Calculated properties

According to r2SCAN+rVV10 on rev-vdW-DF2 geometries, an ordered monolayer of the thiol C10H5F17S (R-SH → RS* + ½ H2, R = 1H,1H,2H,2H-perfluorodecyl) on (0001) face of bare titanium (2.69 molecules per nm², 1 per cell) (remark: not checked against measurements; r2SCAN+rVV10's magnetism here may be an artefact) has a surface work function prior to functionalisation of 4.62 eV.

At the r2SCAN level, an O atom (bonded to 3 In; 3.65 Å from the defect) at an O vacancy with one H 2.9 Å away (charge -1; as H on metal; the missing O was bonded to 1 In and 2 Ga; the metals nearest to the vacant site are Ga at 1.4 Å, Ga at 1.6 Å, In at 2.2 Å, Ga at 2.8 Å and Ga at 3.5 Å) in amorphous oxide with a metal composition of In:Ga:Zn = 2:3:1 (remark: such values missed their lab check; a learned potential made the glass; metals trap two of the electrons, and in HSE06 such forms are almost never as stable as charge +1) shows a ¹⁷O quadrupole coupling constant (C_Q) of 5.60 MHz and a quadrupolar asymmetry parameter ηQ of 0.09.

According to a mean-field microkinetic model on rev-vdW-DF2 (worse than guessing on published processes), Rh grown on Rh(211) by thermal MeCpRh(CHD)/H2 ALD (doses: 10 Pa for 2 s then 100 Pa for 10 s, with 5 s purges, chd: 1,3-cyclohexadiene) (remark: this model missed its lab check; every site acts as a step edge in the model; the precursor already loosens a ligand as it lands; the model has no sink for the precursor's carbon, so any that stays limits growth; no sign that the precursor is stable; rests on which adsorbates are assumed to crowd each other; the precursor may go on decomposing, so the real window may end far lower; the film may be impure; by-products leave only because the model's crowding weakens their binding; near this end, a gap in growth may be false, as a full layer can jam in the model) has an ALD window upper limit (scan range 50–400 °C) of 125 °C.

According to r2SCAN, Sr_Al in the Mo(110)/a-Al2O3/Mo(110) stack with 6.2 excess O per nm² (2.4 Å from the electrode's outer plane at interface 1, at a site bonded to 5 O, 8.9×10¹³ per cm²) (remark: one site in one model) has a Bader electron transfer from the defect to the electrode of -0.38, a d_min of the Sr atom (bond to O) of 2.230 Å and a net atomic charge of Sr from Bader analysis of 1.52 e.

According to harmonic transition-state theory on rev-vdW-DF2, H2O* → OH* + H* on Mo(321) precovered with 10.8 F/nm² (1.11 nm² cell) (remark: this method missed its lab check on clean surfaces' barriers; the barrier may be too high, as the path starts above the reactants' lowest state; the layer rearranges into a higher form than its reference, and a lower one may exist) has a log10(kf/s⁻¹) at 200 °C of 5.9, a log10(kf/s⁻¹) at 300 °C of 6.9, a log10(kf/s⁻¹) at 400 °C of 7.7, a log₁₀(k_−1/s⁻¹), reverse step, per site with θ = 1 for each reacting adsorbate, T = 300 °C of 0.3 and a log10 of the reactive sticking coefficient at 300 °C, neglecting site blocking by the layer of -4.9.

According to r2SCAN-D4/SMD//B3LYP-D4 with no outer waters, the aqueous conversion of [Y(C6H6O7)(H2O)5]⁺ (square antiprismatic, singlet, ligand bound by 1 alcohol OH and 2 carboxyl O, protonated at carboxyl O and coordinated alcohol O) to [Y(C6H6O7)(H2O)4]⁺ (capped trigonal prismatic, singlet, ligand bound by 1 alcohol OH and 2 carboxyl O, protonated at carboxyl O and coordinated alcohol O) (balanced by liquid water; ligand, in any protonation state: citrate) (remark: not checked against measurements) has a standard Gibbs energy change at 25 °C of 14.8 kJ mol⁻¹.

At the PBEsol on rescaled r2SCAN geometries level, a free-standing (111) nanofilm (thickness 2.4 nm) of Al2Sc [Fd-3m] (21 atomic layers, both faces Al-terminated and cut 1.64 Å above the next Sc layer, 300 K, current along [10-1]) (remark: not checked against measurements) shows a width-normalized ballistic conductance at ΔEF = -0.2 eV of 15.2 G₀/nm, a width-normalized ballistic conductance at ΔEF = -0.1 eV of 15.0 G₀/nm, a width-normalized ballistic conductance at ΔEF = +0.1 eV of 10.8 G₀/nm and a width-normalized ballistic conductance at ΔEF = +0.2 eV of 10.6 G₀/nm.

At the PBEsol level, antipolar orthorhombic Pbca Hf0.5Zr0.5O2 with a calcium cation fraction of 6.25% and a compensating oxygen-vacancy concentration of 3.12% of O sites (clamped to the polar phase's (111) plane at +2% biaxial strain, in its own lowest orientation, one quasi-random Hf15Zr15Ca2O62 cell) (remark: not checked against measurements) shows a computed energy gap (counting any defect levels) of 3.7 eV.

According to HSE06 ΔSCF on r2SCAN geometries, an O atom (neighbours Zn at 1.93 Å (which has 4 O), In at 2.16 Å (6 O), In at 2.21 Å (5 O), In at 2.23 Å (5 O); 2.73 Å from the defect) at an O vacancy holding one H (charge +1; as H on metal; the missing O was bonded to 2 In and 2 Zn; nearest metals Zn at 1.9 Å, In at 2.1 Å, Zn at 2.6 Å, In at 3.0 Å and In at 3.6 Å) in amorphous oxide of In and Zn in the atomic ratio 1:1 (remark: not checked against measurements; a learned potential made the glass; without the cell's charged background, about 0.2 eV higher per unit of positive charge) has a ΔBE(O 1s) relative to the O mean in the defect-free film of 0.39 eV.

At the HSE06 level, CoPtO2 delafossite (remark: not checked against measurements) shows a ballistic conductance per unit area across the (0001) plane of 0.0143 ×10¹⁵ S/m², a ballistic conductance per unit area across the (10-10) plane of 0.398 ×10¹⁵ S/m², a ballistic conductance per unit area across the (11-20) plane of 0.436 ×10¹⁵ S/m², a ballistic conductance per unit area across the (10-11) plane of 0.394 ×10¹⁵ S/m² and an average Sharvin conductance per unit area over all plane orientations of 0.330 ×10¹⁵ S/m².

According to HSE06-D3(BJ)//r2SCAN+rVV10, the etch step (*Ge)GeF3 + H2O(g) → *GeH + GeF3(OH)(g) (H2O breaking the last Ge-Ge back bond; once the site has reacted with 2 HF) on Ge(111), with one H on each top Ge atom (1.25 nm² cell) (remark: not checked against measurements; may include the relief of strain in an etched pit) has a ΔE (separated reactants → separated products) of 0.36 eV, a ΔE (separated reactants → adsorbed products) of -0.07 eV and a desorption energy E_des of the volatile product of 0.43 eV.

At the LC-ωPBE-D3(BJ)/SMD//B3LYP-D4 level, the aqueous cleavage of the Si-N bond of Si(NHSiH3)(OH)2-NHSiH3 (a cluster model of silicon nitride) by HF with H3O⁺ (3 further explicit waters, etchant at 1 mol/L, its parts already together, an alternative to the lowest path found, associative path) (remark: this method missed its lab check; rough, as a constrained structure stands in for a saddle; ωB97M-V's Si-N barriers are far below those from measured etch rates) shows a Gibbs free energy of activation ΔG‡ at 25 °C for the greatest climb from the reactants or any previously reached minimum of 33.5 kJ mol⁻¹.

At the r2SCAN molecular dynamics level, the recoil ejection of SiI from the surface of H-passivated Si(100)-2×1 (one H on every dimer atom) after H-to-I exchange at an areal density of 5.1 nm⁻² (kick along the outward normal to the group SiI as a whole, which has 3 Si-Si bonds to the surface and whose Si lies 2.35 Å below the highest atom, 1.18 nm² cell at 0 K, one trajectory after a recoil of 28.13 eV, the departing fragment being the kicked atoms with any ligands that hung on them, less any that have broken away) shows a F_max, restoring force on the departing fragment of 4.51 eV/Å and a vertical rise of the escaping fragment at the force maximum of 1.22 Å.

At the r2SCAN level, amorphous gallium zinc oxide (Ga:Zn = 1:5 in atomic ratio) with interstitial oxygen (at a site where it rests at charge 0 as a peroxide ion, with O bonded to Zn at 2.02 Å, Zn at 2.03 Å, Zn at 2.10 Å, and O bonded to Zn at 1.96 Å, Zn at 2.16 Å) (remark: a learned potential made the glass; not checked against measurements, and a related check on crystals missed; one site in one model; a lower form exists; includes a lasting rearrangement of the glass) shows a transition level ε(0/2−) measured from the VBM of 0.36 eV.

At the r2SCAN on r2SCAN+rVV10 geometries level, intact adsorbed AlMe2Cl on bare cubic TaN(100), distorted (coverage 0.65 per nm²) (remark: the thin slab distorts; the surface is metastable, as it has a lower form) shows a work function Φ of the adsorbate/substrate system of 3.36 eV.

At the r2SCAN level, an O atom (bonded to 4 Zn; 2.54 Å from the defect) at an O vacancy holding two H (charge 0; as two H on metals; the missing O was bonded to 4 Zn; nearest metals Zn at 1.7 Å, Zn at 2.0 Å, Zn at 2.1 Å, Zn at 2.6 Å and In at 3.1 Å) in amorphous oxide of In and Zn in the atomic ratio 1:5 (remark: such values missed their lab check; a learned potential made the glass; the sign means little, as η is near 1) shows a ¹⁷O quadrupole coupling constant (C_Q) of -0.96 MHz and a quadrupolar asymmetry parameter ηQ of 0.99.